First-principles data

Sn3PbTe4 [Pm-3m] / LDA (remark: doubtful: the gap is so narrow that the bands may be crossed or inverted) / theoretical minimum direct band gap: 0.053 eV
Au2CdGeS4 [Pmn21], +0.8% biaxial strain in the (100) plane / HSE06 / theoretical minimum direct band gap: 2.324 eV
SrMg2Nb2O8 [R3m] / PBEsol+U / theoretical minimum direct band gap: 3.597 eV
BeZn2SeTe2 [P3m1] / PBEsol+D3(BJ) / theoretical minimum direct band gap: 0.901 eV
Cu3PTe2S2 [Pc] / HSE06 / theoretical minimum direct band gap: 1.135 eV
CsTlIn2Cl4 [P2/m], at the lattice parameters of RbTlIn2Cl4 / r2SCAN / theoretical minimum direct band gap: 2.535 eV
Mg2FeH6 [Fm-3m], +4.5% shear strain between [110] and [001] / PBE0 / theoretical minimum direct band gap: 4.641 eV
AgGaOS [P2_1/c] / HSE06 / theoretical minimum direct band gap: 1.793 eV / median photon energy hν for optical transitions: 7.062 eV